* Ba₃Mg₂Al₇ intermetallic (space group No. 12), Cd_{Mg}, sublattice concentration 1/6: MS-B86bl density of states within about 0.4 eV of the Fermi level 0.421 states/eV per atom
* cobalt aluminum silicide CoAl₆Si₂ (space group No. 157), Al_{Si}[0], 27-atom supercell, elemental reference states: r²SCAN formation energy 0.37 eV